DFT results

Compound & Symmetry & Case & Functional & Result \\
\hline
LaRhTe & F-43m & - & r²SCAN & shear modulus G 33 GPa; Young's modulus (Y) 89 GPa \\
monoclinic NbFeO$_4$ & P2/c & - & r²SCAN & largest atomic magnetic moment 3.87 Bohr magnetons; saturation magnetization 0.00 T \\
Ta$_2$SrRb$_2$O$_7$ & I4/mmm & - & r²SCAN & shear modulus G 53.7 GPa; Young's modulus (Y) 136 GPa \\
Zn$_8$Pd$_9$Ca$_2$ & R-3m & - & r²SCAN & volumetric mass density 8.21 g/cc; formation energy ΔE$_{cp}$ relative to the most competing phases 73 meV atom⁻¹; atomisation energy per atom 3.33 eV atom⁻¹; electronic density of states at the Fermi level N(E$_F$) 0.26 per eV per atom \\
SnPtLi$_2$ & F-43m & - & r²SCAN & volumetric mass density 8.68 g/cc; formation energy ΔE$_{cp}$ relative to the most competing phases -58 meV atom⁻¹; atomisation energy per atom 3.71 eV atom⁻¹; electronic density of states at the Fermi level N(E$_F$) 0.32 per eV per atom \\
MnMg$_2$As$_2$ & Ibam & transition: Néel & r²SCAN fit to orders, mean field & mean-field Néel temperature T_N from energy mapping 1849 K \\
Sn$_2$RuZr$_6$ & P-62m & - & r²SCAN & computed band gap 0.00 eV \\
RhTiGe & F-43m & - & r²SCAN & average volume per atom 17.0 Å³ per atom \\
Al$_5$Fe$_{11}$O$_{24}$ & P1 & - & r²SCAN & computed band gap 1.18 eV \\
chalcopyrite TlAgSe2 & I-42d & - & PBE0 & magnetization M 0.00 μ_B/atom \\
MnBiSe$_2$Cl & C2/m & - & r²SCAN+rVV10 & magnetization M 0.00 μ_B/atom \\
TcN & Imm2 & - & r²SCAN & compression modulus 289 GPa \\